In4BP5 (No. 160) by PET-OMAD-S (machine-learned potential) -> elastic tensor component C44 29.04 GPa, Poisson's ratio (Voigt–Reuss–Hill average) 0.329, empirically predicted hardness HV 4.116 GPa, aggregate compressional wave velocity VP 4.831 km/s, vt (polycrystal) 2.437 km/s, Debye temperature (elastic) 287.7 K
hafnium pentatelluride (HfTe5) (No. 63) by DFT-r2SCAN (remark: doubtful: it includes the strain energy of another functional's geometry) -> ΔEf -0.51 eV atom⁻¹
Al3GaP4S12Se4 (No. 1) by LAK -> theoretical minimum direct band gap 2.796 eV
C22H8S6 (P-1), at 0.5 GPa by HSE06+D3 -> theoretical E_gap 1.50 eV
W4Cr3 (No. 166) by SevenNet-0 (machine-learned potential) (remark: without LO-TO splitting) -> maximum zone-center phonon frequency (no LO-TO splitting) 205 cm-1
Rh5NiAl6 (No. 65) by DFT-r2SCAN -> ΔEf -1.06 eV atom⁻¹
Fe6GaGe (No. 123), +1.5% (001) biaxial strain by DFT-PBEsol -> E_strained − E_unstrained 2.926 meV per atom, mean in-plane normal stress in the tension-positive convention 2.348 GPa
CsRbK4Cl6 (No. 12) by DFT-HSE06 -> theoretical E_gap 6.27 eV